Computed values

## α-cristobalite SiO2(101) with 4.9 single silanols per nm², O atom (in CHFeO2; bonded to C and Fe; accepting an H bond from O; one of 2 alike) of the adsorbed product of the step O-Fe(C5H5)* + HCOOH → O-Fe(O2CH)* + CpH (earlier: FeCp2 binds at O-H and loses Cp as CpH), coverage 0.61 per nm²
PBEsol ΔSCF on r2SCAN+rVV10 geometries results
remark: its lab check passed, but had no case like this; the product may have lower forms; less sure, as electrons probably drifted into a level that the hole pulls down
core-level O 1s binding energy (from the vacuum level of the adsorbate-free surface, calibrated to one measured line): 538.11 eV
core-level O 1s binding-energy shift (relative to the substrate's own line): 0.16 eV

## α-Al2O3 (0001) (hydroxylated, bridging OH: 15.3 nm⁻²), O atom (in Cl3HOW; bonded to H and W; accepting an H bond from O) of the adsorbed product of the step O-WCl4* + H2O → O-WCl3(OH)* + HCl (earlier: WCl5 binds at O-H and loses Cl as HCl), coverage 0.73 per nm²
r2SCAN ΔSCF on r2SCAN+rVV10 geometries results
remark: its lab check passed, but had no case like this; the product may have lower forms
core-level O 1s binding energy (from the vacuum level of the adsorbate-free surface, calibrated to one measured line): 535.52 eV
core-level O 1s binding-energy shift (relative to the substrate's own line): 1.28 eV
initial-state part of the O 1s shift (relative to the substrate's own line): 1.38 eV
final-state (screening) part of the O 1s shift (relative to the substrate's own line): -0.10 eV